With RPBE on r2SCAN+rVV10 geometries, we obtain for wurtzite Al0.67Sc0.33N(0001) sandwiched between short-circuited Ru(0001) electrodes (8 cation planes thick, ordered alloy with zigzag chains of the rarer cation, hcp Ru strained to fit the film, abrupt single-domain model, with 2/3 N added for each outermost cation at its top interface, polarized away from the top interface) (remark: not checked against measurements; includes any change in the interface's reconstruction) a nitridation energy of the stoichiometric interface (relative to N2 at 0 K, uncorrected) of 1.05 eV per N added.
Calculations on an O atom (bonded to 3 In and 1 Ga; 3.96 Å from the defect) at an O vacancy (charge 0; the missing O was bonded to 3 In; nearest metals In at 1.9 Å, In at 1.9 Å, In at 2.5 Å, In at 3.0 Å and Ga at 3.4 Å) in amorphous In-Ga-Zn oxide (In:Ga:Zn = 3:2:1) with HSE06 on r2SCAN geometries (remark: such values missed their lab check; a learned potential made the glass) yield a NQCC C_Q for ¹⁷O of 3.48 MHz.
Calculations on the ligand transfer F* + TiCl4 → Cl* + TiFCl3, which hands Cl to a top Ga atom (originally bonded to 3 N and 3 F) on GaN(0001) with three F for every four top Ga atoms (1.40 nm² cell) with RPBE//r2SCAN+rVV10 (remark: not checked against measurements; the polar slab has an unscreened field) yield a ΔE_rxn (separated reactants → separated products, lowest-energy surface configuration found) of -0.56 eV.
With DFT-r2SCAN, we obtain for an O atom (neighbours Ga at 1.80 Å (which has 4 O), In at 2.09 Å (5 O), In at 2.17 Å (6 O); 2.52 Å from the defect) at an O vacancy holding one H (charge -1; as H on metal; the missing O was bonded to 1 In and 3 Ga; nearest metals Ga at 1.4 Å, Ga at 2.0 Å, Ga at 2.3 Å, In at 3.1 Å and Ga at 3.3 Å) in a-In-Ga-O (cation ratio In:Ga = 1:2) (remark: not checked against measurements; a learned potential made the glass; metals trap two of the electrons, and in HSE06 such forms are almost never as stable as charge +1; without the cell's charged background, about 0.2 eV higher per unit of positive charge; with the core hole its sign may differ) an O 1s XPS binding energy shift (initial-state approximation) referenced to the mean of all O sites in the defect-free film of -0.85 eV and an initial-state oxygen 1s core-electron binding energy minus that of the same atom without the defect of -1.70 eV.
With LDA on r2SCAN+rVV10 geometries, we obtain for the short-circuited TiN(111)/Pca2_1-ZrO2(001)/TiN(111) heterostructure with each electrode terminated by its Ti plane (8 cation planes thick, rock-salt TiN strained to fit the film, abrupt single-domain model, polarization counted from cubic fluorite, with 1 O added for each outermost cation at its top interface, polarized away from the top interface) (remark: not checked against measurements) an out-of-plane electric field in the film (negative when opposite to the polarization) of -3.6 MV/cm.
With DFT-PBEsol, we obtain for the band of the symmetric C-H stretch of CH2 bonded to C and N (2 modes per cell) at the reacting site before the step O-H* + (O)2Hf(NEtMe)2* → (O)3Hf(NEtMe)* + HNEtMe (earlier: Hf(NEtMe)4 binds at O-H and loses NEtMe as HNEtMe, then the grafted group loses NEtMe as HNEtMe to another O-H) on amorphous SiO2 with 4.1 OH per nm² (1.5 nm² cell) (remark: one small patch, and a learned potential made the glass) a ⟨d⟩ of the stretching bonds of 1.112 angstrom.
Calculations on cobalt substituting for bismuth in BiSbTe3 (P2/m, No. 10) (an ordered alloy) with r2SCAN+rVV10 yield a closest cobalt–tellurium distance, charge state -1 of 2.74 angstrom, a Δr(Co) from the lattice site, q = -1 of 0.09 angstrom, a closest cobalt–tellurium distance, charge state -2 of 2.71 angstrom and a Δr(Co) from the lattice site, q = -2 of 0.06 angstrom.
Calculations on the reaction Ni(iPr-amd)2* → Ni(CH3CH(CH2)NC(CH3)NCH(CH3)CH3)(iPr-amd)* + H* on Al/Ni-terminated NiAl(110) precovered with 2.4 CH3 per nm² (1.64 nm² cell, iPr-amd: N,N'-diisopropylacetamidinate) with harmonic transition-state theory on rev-vdW-DF2 (remark: this method missed its lab check on clean surfaces' barriers; any barrier to entering the layer is left out; DFT didn't follow the whole path; may be too fast, as any rise to the separated fragments isn't counted) yield a common logarithm of the reaction probability per surface collision from the gas phase at 300 °C, layer blocking not included of 0.0.
With DFT-HSE06, we obtain for carbon substituting for oxygen in tetragonal barium titanium oxide (on the 2c site with 2 Ti neighbours at a mean 1.99 Å) (remark: the perfect host is probably unstable at 0 K; a further charge may be stable) a highest thermodynamically stable charge state of 6 e.
With PBE0-D3(BJ)//ωB97X-D3(BJ), we obtain for the gas-phase ligand-exchange reaction RhCl3 + In(CH3)3 → Rh(CH3)Cl2 + In(CH3)2Cl (remark: not checked against measurements; a ground state's spin is unsure) an enthalpy of reaction at 298 K of -160.3 kJ mol⁻¹.
With DFT-r2SCAN, we obtain for the recoil ejection of Hf from the surface of rearranged form of bare monoclinic HfO2(001), then modified (O replaced by 2 F: 0.9 per nm²) (kick along the outward normal to the Hf atom, which has 5 Hf-O and 1 Hf-F bonds to the surface and lies 1.20 Å below the highest atom, 1.06 nm² cell at 0 K) (remark: not checked against measurements) a frozen-geometry removal energy E_rem of neutral Hf of 24.80 eV.
With RPBE//rev-vdW-DF2, we obtain for the reaction CO* → C* + O* on Si-terminated Mo3Si(110) precovered with 3.0 CO per nm² (1.35 nm² cell) (remark: not checked against measurements) a ΔE_rxn (species adsorbed separately) of 0.79 eV.
With DFT-HSE06, we obtain for an O vacancy with added F near the interface of Al2O3 on In0.5Ga0.5As(001) terminated by As (1.8 Å into the amorphous Al2O3 from interface 1, the upper As-terminated (001) face of In0.5Ga0.5As against Al2O3) (remark: one site in one model) a net spin magnetic moment in charge state -1 of 0.00 μB, a F–Al bond length, the shortest bond of the F atom, in charge state -1 of 1.834 angstrom and a partial charge of the fluorine atom from intrinsic atomic orbitals, charge state -1 of -0.49 e.
Calculations on aqueous Ti-O scission with HF2⁻ as the etching species (Ti(OH)3-OTi(OH)3 cluster for TiO2) (no further explicit waters, etchant at 1 mol/L, a path on which the metal first binds the new group) with B3LYP-D4/C-PCM (remark: this method missed its lab check; the metal has fewer neighbors than in many solids, so may react far more easily than its film; the metal may hold too few waters; with so few waters the barrier may be far off; ωB97M-V's barriers on metals are below measured ones; forms with a further bridge, which can be much lower, were left out) yield a Gibbs free energy rise ΔG (25 °C, between the two barrier-defining points of ωB97M-V) of 54.7 kJ mol⁻¹.
Calculations on the gas-phase ligand exchange Mo(CH2CHCH2)Cp(CO)2 + SiH3N(CH3)2 → Mo(N(CH3)2)Cp(CO)2 + SiH3CH2CHCH2 with ωB97X-D3(BJ) yield a d(Mo–N) of the new bond in the first product of 1.95 angstrom, a Mayer bond order (MBO) of the newly formed Mo–N bond in the first product of 0.90, a Hirshfeld charge of Mo in the first product of 0.40 e, a distance between the newly bonded Si and C atoms in the second product of 1.88 angstrom, a Mayer's bond order for the new silicon-carbon bond in the second-listed product of 1.03 and a partial atomic charge of silicon in the second product (Hirshfeld method) of 0.31 e.
Calculations on O interstitial in amorphous In-Zn-O (In:Zn = 5:1) (at a site where it rests at charge 0 as a peroxide ion, with O bonded to In at 2.26 Å, In at 2.33 Å, and O bonded to Zn at 2.06 Å, In at 2.29 Å, In at 2.36 Å) with DFT-r2SCAN (remark: a learned potential made the glass; not checked against measurements, and a related check on crystals missed; a single hole may be bound too weakly; one site in one model; includes a lasting rearrangement of the glass; a lower form of another sort isn't counted) yield a (2-/-) level's depth below the conduction band minimum of 0.61 eV and a (2-/-) level relative to the valence band maximum of 0.08 eV.